First-principles data

At the DFT-PBEsol level, tetragonal Ge1 Pb1 [I-4m2] shows a lattice constant a of 5.635 Å, a unit-cell parameter c of 3.136 Å, a mass density of 9.333 g cm⁻³ and an average nearest-neighbor distance of 2.925 Å. According to DFT-PBEsol, trigonal Cd2 Hg1 S4 Zn1 [P3m1] (-3% [11-20] uniaxial strain) has a lattice constant a of 4.053 Å, a unit-cell parameter c of 13.41 Å, a mass density of 5.514 g cm⁻³, an average nearest-neighbor distance of 2.443 Å, a d_min(Cd–first shell) of 2.499 Å and a maximum distance from Cd to its first-shell neighbors of 2.519 Å.